formula & symmetry & system & theory & remark & result & experiment \\
\hline
Li7Co & Fm-3m & - & PBEsol & not the ground state & softest optical mode frequency at q = 0 (negative if unstable) 97.30 cm-1 & - \\
FeIrPt6 & I4/mmm & +2% biaxial strain in the (001) plane, other dimensions held & r2SCAN & - & magnetization M 0.63 Bohr magnetons per atom & - \\
Pd5Ag2Te & I4mm & - & r2SCAN & - & formation energy -0.15 eV atom⁻¹ & - \\
Mg7S5Se2 & R-3m & under biaxial strain of -1.6% in the (0001) plane & PBEsol & - & reciprocal of the direction-averaged inverse hole effective mass 0.491 m_0; strain energy 4.851 meV per atom; average in-plane stress (tensile positive) -2.717 GPa & - \\
ScAgO2 & P63/mmc & - & PET-MAD-S 1.6 (machine-learned potential) & - & VRH shear modulus G 36.92 GPa; VRH-averaged elastic modulus E 101.2 GPa; second-order elastic constant C11 214.1 GPa; second-order elastic constant C12 64.96 GPa; second-order elastic constant C13 76.32 GPa; second-order elastic constant C33 338.0 GPa & - \\
In2SSe2 & R3m & lattice fixed to that of Sb2SSe2 & GW (G0W0 from r²SCAN) & - & calculated direct band gap 1.350 eV & - \\
SnCdSb2 & Pmm2 & - & LDA & - & calculated band gap 0.00 eV & - \\
BeCd5SSe5 & P3m1 & - & PBEsol & - & reciprocal of the direction-averaged inverse hole effective mass 0.228 m_0; median ħω of optical transitions 4.788 eV & - \\
Y2La4Si3Se3 & C2/m & - & r²SCAN+SOC & - & volume per atom 28.3 Å³ per atom & - \\
montroydite (HgO) & - & - & HSE06@PBE & - & calculated band gap 2.17 eV & band gap = 2.2 eV \\
MnMg2N3 & P-1 & [001] axis strained uniaxially by -3% & PBEsol & - & volume per atom 11.7 Å³ per atom & - \\
BiAlSe & P2_1/m & - & rev-vdW-DF2 & - & volume per atom 29.8 Å³ per atom & - \\